When YGe3N3 (C2221) is calculated with r²SCAN, the calculated energy band gap is 0.51 eV. We ran r2SCAN+DMFT at 600 K with a fixed double counting, paramagnetic on Ba4TiNb3O12 (Im-3m) (double counting: fixed, bands: r2scan, kelvin: 600) and found that its DMFT gap in the paramagnetic phase is 0.0 eV, its effective mass enhancement from dynamical mean-field theory is 1.25, its Sommerfeld parameter γ per f.u. in dynamical mean-field theory (DMFT) is 16.8 mJ/(mol K²), its largest screened local moment along one axis from paramagnetic DMFT is 0.17 Bohr magnetons and its maximum instantaneous local moment along a single axis (DMFT) is 1.45 Bohr magnetons.